Computed values

Crystal; System; Theory; Remark; Electron energy at the ionization cross section maximum [eV]
gaseous Si(allyl)(OMe)3; name: (allyl)trimethoxysilane; binary-encounter-Bethe (BEB) theory on G0W0 levels//ωB97X-D3(BJ); not checked against measurements; 78
gaseous AlMe2(dmp); name: (3-dimethylaminopropyl)dimethylaluminium; binary-encounter-Bethe (BEB) theory on G0W0 levels//ωB97X-D3(BJ); not checked against measurements; 70
gaseous P(tBu); name: (tert-butyl)phosphorus; binary-encounter-Bethe (BEB) theory on G0W0 levels//ωB97X-D3(BJ); not checked against measurements; 68
gaseous B(SiH3)2; name: bis(silyl)boron; binary-encounter-Bethe (BEB) theory on G0W0 levels//ωB97X-D3(BJ); not checked against measurements; 58
gaseous InMe2(NCO); name: (isocyanato)dimethylindium; binary-encounter-Bethe (BEB) theory on G0W0 levels//ωB97X-D3(BJ); not checked against measurements; 81